- CoPdNi₅ (space group Imm2, No. 44): PBEsol atomic volume 11.1 Å³ per atom
- NiB₄ (space group R-3m, No. 166), (0001)-plane biaxial strain: -1.6%: PBEsol atomic volume 7.1 Å³ per atom
- CaVO₂ (space group C2/m, No. 12): r2SCAN atomic volume 11.6 Å³ per atom
- Ti₃Mo₄ (space group I4/mmm, No. 139): HSE06 near-Fermi-level density of states (DOS, window half-width ≈ 0.2 eV) 0.736 states/eV per atom
- Ti₆Ga₂S (space group Fm-3m, No. 225): HSE06 lowest optical phonon frequency at Γ (imaginary shown as negative) 133.7 cm-1
- PbHgSe2 (space group P3m1): PET-OMAD-S (machine-learned potential) (remark: without LO-TO splitting) ω_max(Γ) 184 cm-1
- Mg₄Sn₃ (space group Immm, No. 71), pressurized to 1.5 GPa: TM near-Fermi-level density of states (DOS, window half-width ≈ 0.2 eV) 0.403 states/eV per atom
- Rb₂MgH₄ (space group I4/mmm, No. 139), lattice parameters set to Cs₂MgH₄ values: MACE-MPA-0 (machine-learned potential) VRH shear modulus G 12.16 GPa, Hill-averaged Young's modulus 28.62 GPa, C11 29.39 GPa, C12 5.95 GPa, C13 7.49 GPa, C33 32.24 GPa
- AlO (space group Imm2, No. 44), (010) plane strained biaxially by -3%, remaining dimensions unchanged: PET-OMAD-S+D3(BJ) (machine-learned potential) energy difference ΔE with respect to the unstrained lattice 22.70 meV atom⁻¹, average in-plane stress (tensile positive) -8.514 GPa
- C₁₇H₂₂B₁₀ (space group P-1, No. 2): rev-vdW-DF2 computed Eg 2.01 eV
- RhCo3 (space group P-6m2), on the lattice of FeCo3: r2SCAN magnetic moment 1.49 μ_B/atom
- Ba₃BiAs₄ (space group Immm, No. 71), +1.5% uniaxial strain parallel to [001]: r2SCAN atomic volume 34.1 Å³ per atom
- Ti₅Cu₆Al (space group Immm, No. 71), (010)-plane biaxial strain: -0.8%: r2SCAN atomic volume 14.0 Å³ per atom
- FeCl₂, sheet, lattice parameters set to CuCl₂ values: r2SCAN magnetic moment 1.33 μ_B/atom
- MnV₂Te₄ (space group Cm, No. 8): r2SCAN (remark: doubtful: it includes the strain energy of another functional's geometry) E_f -0.38 eV atom⁻¹
- Hf2TiVO8 (space group C2/m): PET-OMat-S (machine-learned potential) lowest optical phonon frequency at Γ (imaginary shown as negative) -76.91 cm-1